cubic bismuth monotelluride (BiTe) (No. 225) / HSE / average DOS within approximately ±0.2 eV of the Fermi level 0.722 states/eV per atom
orthorhombic MoReTe₄ (No. 59) / r2SCAN+rVV10 / E_f -0.08 eV per atom
tetragonal Co₇Ni (No. 139) / r²SCAN / calculated energy gap 0.00 eV
trigonal Au₃InBi (No. 156) / PET-OMat-S (machine-learned potential) / frequency of the lowest Γ-point optical mode (negative values denote imaginary frequencies) 27.58 1/cm
monoclinic WNb₂O₆ (No. 5), using the WTi₂O₆ cell parameters / r²SCAN / average DOS within approximately ±0.2 eV of the Fermi level 0.609 states/eV per atom
trigonal Ti₆PdSn (No. 143) / r2SCAN+D3(BJ) / E_f -0.38 eV per atom
CNb2 (P-3m1) / r²SCAN / average DOS within approximately ±0.2 eV of the Fermi level 0.334 states/eV per atom / average band velocity magnitude at EF 3.489 10⁵ m/s
In2Si2O7 (Fd-3m), at 10 GPa / GGA-PBEsol / calculated energy gap 2.22 eV